First-principles data

- La2Pt5Zn5 in Pmmm, orthorhombic, Ag dopant on a Pt site (next to 6 Zn), 1-in-10 replacement: r2SCAN+rVV10 substitution energy E_sub 1.22 eV